Crystal & System & Method & Nearest-neighbor distance from the molecule's I to surface Ru [Å] & Nearest-neighbor distance from the molecule's Hf to surface Ru [Å] & Precursor Hf height above the top non-hydrogen atom of the undisturbed layer [Å] & Q_Bader(adsorbate) [e] \\
\hline
bare Ru(0001) & HfI4 adsorbed on a full inhibitor layer of bis(dimethylamino)dimethylsilane (bound by SiMe2(NMe2)2 → SiC6H17N2* + ½ H2; 1.9 per nm²), less one molecule per cell,, 1.57 nm² cell & r2SCAN+rVV10 & 2.71 & 2.43 & -2.5 & -0.17 \\